Computed values

Within r²SCAN+rVV10 on rescaled rev-vdW-DF2 geometries, B in place of one Ti atom 0.6 Å below the Si/Ti-terminated C54-TiSi2(131) surface (axes a < b < c, B relaxes off the site) (remark: the same calculation in rev-vdW-DF2 missed its lab check on pure metals; metastable, as a structure with a displaced host atom lies over 1 eV lower; reference state: metastable, as the impurity lies lower away from the site) is found to have a segregation energy (from the like site 4.6 Å deep, negative if this site is favored) of -0.99 eV.

one Pt atom filling a single Ni vacancy 1.4 Å beneath the Al-terminated (100) facet of NiAl was studied in RPBE on rescaled rev-vdW-DF2 geometries (remark: the same calculation in rev-vdW-DF2 missed its lab check on pure metals), where its segregation energy (from the like site 4.3 Å deep, negative if this site is favored) equals -0.13 eV.

P_As at the (111) intrinsic stacking fault in InAs (indium arsenide) (F-43m) (charge 0) was studied in PBEsol on rescaled r²SCAN geometries (VASP) (remark: not checked against measurements), where its segregation energy (on the site nearest the fault plane, negative if bound) equals -0.001 eV and its segregation energy (on the lowest site near the fault, negative if bound) equals -0.001 eV.

Within rev-vdW-DF2, substitutional W at the Co site 0.1 Å below the Co/Si-terminated CoSi(100) surface (remark: this method missed its lab check on pure metals) is found to have a segregation energy (from the like site 4.3 Å deep, negative if this site is favored) of -0.29 eV.

H interstitial at the (111) intrinsic stacking fault in Rh (rhodium) (Fm-3m) was studied in PBEsol on r²SCAN geometries (remark: not checked against measurements), where its segregation energy (on the lowest site in the fault, negative if bound) equals 0.030 eV.

the Cu_Si defect 3.1 Å beneath the Ni-terminated (100) surface of δ-Ni2Si (axes b < a < c) was studied in r²SCAN+rVV10 on rescaled rev-vdW-DF2 geometries (remark: the same calculation in rev-vdW-DF2 missed its lab check on pure metals), where its segregation energy (from the like site 3.5 Å deep, negative if this site is favored) equals 0.21 eV.

Ge_Al in CuAl2(001) (θ phase, Al termination, depth 2.3 Å) was studied in BEEF-vdW on rescaled rev-vdW-DF2 geometries (remark: the same calculation in rev-vdW-DF2 missed its lab check on pure metals; reference state: not fully relaxed; reference state: run without spin, though it may be magnetic), where its segregation energy (from the like site 4.7 Å deep, negative if this site is favored) equals 0.03 eV.

Co_Ru at the (111) intrinsic stacking fault in Ru (ruthenium) (Fm-3m) was studied in RPBE on r²SCAN geometries (remark: not checked against measurements; this method finds another magnetic state), where its segregation energy (on the site nearest the fault plane, negative if bound) equals 0.077 eV and its segregation energy (on the lowest site near the fault, negative if bound) equals -0.015 eV.

Within PBEsol on rescaled r²SCAN geometries (VASP), the Na interstitial at the (6,2) double Shockley stacking fault on the (0001) plane in SiC (silicon carbide) (P63mc) (4H polytype, Zhdanov numbers counted towards the Si face, charge +1) (remark: not checked against measurements; uncertain by about 0.01 eV from the potential step across the fault) is found to have a segregation energy (on the lowest site in or beside the fault, negative if bound, from the side of the polar fault on which the guest's energy is lower) of 1.336 eV.

Ge on C's site at the coherent twin boundary on (111) in C (Fd-3m) (charge 0) was studied in r2SCAN meta-GGA (remark: not checked against measurements), where its segregation energy (on the site nearest the fault plane, negative if bound) equals -0.312 eV and its change in the fault energy per 1% of sites (estimated for a dilute random solution) equals -7.6 mJ/m².

Substitutional Pb solute on the Pt site at a coherent (111) twin boundary in Pt (platinum) (Fm-3m) was studied in r2SCAN meta-GGA (remark: not checked against measurements), where its segregation energy (on the site nearest the fault plane, negative if bound) equals -0.117 eV.

Within RPBE on r²SCAN geometries, substitutional Pd solute on the Ta site at a coherent (112) twin boundary in Ta (tantalum) (Im-3m) (after sliding sideways from the ideal structure) (remark: not checked against measurements) is found to have a segregation energy (on the site nearest the fault plane, negative if bound) of 0.035 eV.

Within RPBE on r²SCAN geometries, Sc substituting for W at the (110) stacking fault in WSi2 (tungsten disilicide) (I4/mmm) (with a shift of 1/4[1-11]) (remark: not checked against measurements) is found to have a segregation energy (on the site nearest the fault plane, negative if bound) of -0.431 eV.

Within HSE06 on r²SCAN geometries (VASP), interstitial lithium at a (110) antiphase domain boundary in GaP (gallium phosphide) (F-43m) (after sliding sideways from the ideal structure, charge +1) (remark: not checked against measurements) is found to have a segregation energy (on the lowest site in the fault, negative if bound) of 0.139 eV and a segregation energy (on the lowest site near the fault, negative if bound) of -0.011 eV.

Substitutional Cr on the Ag site at the maximum of the generalized stacking fault energy (GSFE) curve for 1/6[11-2] slip on the (111) plane in Ag (silver) (Fm-3m) was studied in r2SCAN meta-GGA (remark: not checked against measurements), where its segregation energy (on the site nearest the fault plane, negative if bound) equals 0.015 eV, its segregation energy (on the lowest site near the fault, negative if bound) equals 0.000 eV and its change in the fault energy per 1% of sites (estimated for a dilute random solution) equals 0.6 mJ/m².

Substitutional La solute on the Cu site at a coherent (111) twin boundary in Cu (copper) (Fm-3m) was studied in RPBE on r²SCAN geometries (remark: not checked against measurements), where its segregation energy (on the site nearest the fault plane, negative if bound) equals -0.048 eV and its segregation energy (on the lowest site near the fault, negative if bound) equals -0.048 eV.